Calculations on Ca4Sb2S(110) [I-42d] (terminated by Ca (out of CaSb), with Ca, Sb (out of CaSb) and S beneath, from the bulk band edges) with r²SCAN+rVV10 yield an electron affinity of 1.07 eV.
With r²SCAN+U, we obtain for the (001) surface of Ca2FeMoO6 [P21/c] (ending in Ca2O2 over 2 O, from the bulk band edges) an ionization potential of 3.07 eV.
With r2SCAN, we obtain for SnMg2GeP4(110) [I-4] (MgGeP2-terminated, with P beneath, from the bulk band edges) an ionization potential of 5.67 eV.
With r²SCAN+rVV10 with HSE06 band edges, we obtain for antisite In on the Se sublattice in In2Mg2Se5 [P-3m1] (2d position, fractional coordinates 1/3, 2/3, 0.4) (remark: further charges may be stable) a zero phonon line (hole capture at charge 0) of 0.92 eV, a relaxation energy (hole capture at charge 0) of 0.40 eV, a mean phonon energy (hole capture at charge 0) of 15 meV, a lower bound on the Huang Rhys factor (hole capture at charge 0) of 25.7, a classical barrier to nonradiative capture (hole capture at charge 0) of 0.17 eV and an emission peak if radiative (hole capture at charge 0) of 0.52 eV.
Calculations on O vacancy in In2Ge2O7 [Fd-3m] (site 48f at 0.42 0.12 0.12, in the growth that favours it most) with r²SCAN with HSE06 band edges (remark: further charges may be stable) yield a formation energy with Fermi level in mid gap of -1.54 eV.
With r2SCAN, we obtain for v_Ca-mediated Sn_Ca diffusion in CaF2 (calcium difluoride) [Fm-3m] (fluorite-type, neutral charge state) a migration barrier (in all three dimensions) of 1.77 eV and a top of the highest hop in which the guest moves of 1.38 eV.
With r²SCAN on a learned potential's paths, we obtain for Fe migration by the vacancy mechanism in Fe2CoGe [F-43m] (path: the easiest) a migration barrier of 1.02 eV.
Calculations on InAg2Mg2(001) [C2/c] (Ag-terminated, with Mg beneath) with r2SCAN yield a tensile surface stress averaged over directions of 0.5 N/m.